Calculated properties

1. Ta-Rh-Pd compound Ta5Rh4Pd (P4/mmm): r2SCAN meta-GGA distance between the nearest tantalum and rhodium atoms 2.77 Å, Pd–Pd nearest-neighbor distance 2.84 Å
2. Ti4IrBi2 (I4/mcm): r2SCAN meta-GGA ΔHf -0.47 eV atom⁻¹